Calculated properties

DFT (PBEsol) predicts that Ni$_{4}$CoPd$_{2}$ in Imm2 (lattice fixed to that of Fe$_{2}$CoNi$_{4}$) has a density of states N(E) averaged over approximately E$_{F}$ ± 0.2 eV of 1.221 states/eV per atom, a spin polarization near the Fermi level of -69.71 % and a largest on-site spin moment of 1.772 μ_B.

HSE06 hybrid DFT gives Bi$_{3}$CoRh$_{4}$La$_{2}$ in P-4m2 a calculated bandgap energy of 0.00 eV.

r2SCAN+SOC gives Lu$_{8}$O$_{8}$H$_{7}$F in R3m (at a pressure of 15 GPa) a cell volume per atom of 10.7 Å3/atom.

DFT (PBEsol) gives SnAuSb in P3m1 a K$_{0}$ of 63 GPa.

GLLB-SC gives scheelite-type WPbO$_{4}$ (+1% uniaxial deformation along [001]) a calculated bandgap energy of 5.19 eV. When unstrained WPbO4 (scheelite, I41/a) is measured, the band gap is 3.9 eV.

mBEEF predicts that Cu1 In3 Nd1 in I4mm, No. 107 has a total magnetic moment per atom of 0.70 Bohr magnetons per atom.

SCAN predicts that Sn$_{2}$Mn$_{2}$Y in I4/mmm (remark: not the ground state) has a total magnetic moment per atom of 1.57 Bohr magnetons per atom.

HSE06 hybrid DFT predicts that Ni$_{8}$Ir in I4/mmm has a cell volume per atom of 11.7 Å3/atom.

DFT (PBEsol) gives InS in Fm-3m (at a pressure of 1.5 GPa) a K$_{0}$ of 75 GPa.

r2SCAN meta-GGA gives Ru$_{3}$ZrN$_{4}$ in Cmmm (at a pressure of 12 GPa) a density of states N(E) averaged over approximately E$_{F}$ ± 0.2 eV of 0.827 states/eV per atom.

PET-OMat-S (machine-learned potential) gives AgPd2Sn4 in R-3m a C$_{44}$ of 21.22 GPa, a Poisson's ratio (Voigt–Reuss–Hill average) of 0.388, a longitudinal sound velocity v$_{l}$ (polycrystalline) of 3.379 km/s, a transverse acoustic velocity v$_{T}$ in polycrystalline form of 1.447 km/s and a Debye temperature from elastic constants of 171.5 K.

r2SCAN meta-GGA predicts that orthorhombic CuSrO$_{2}$ (-1% uniaxial deformation along [010]) has a total magnetic moment per atom of 0.25 Bohr magnetons per atom.